Task: estimate the HSE06 ΔSCF on r²SCAN+rVV10 geometries result for a C atom (in CF2; bonded to 2 F, and to O and Si of the surface) of reacted CF2 (turned into CHF2O (with OH from the slab, on Si)) on (101) surface of α-cristobalite SiO₂ with a single-silanol density of 4.9 nm⁻² (θ = 0.61 nm⁻²) (remark: its lab check passed, but had no case like this; other products may be lower).
Answer: C 1s XPS peak position on a binding-energy scale zeroed at the adsorbate-free surface's vacuum level and calibrated with one measured line 296.23 eV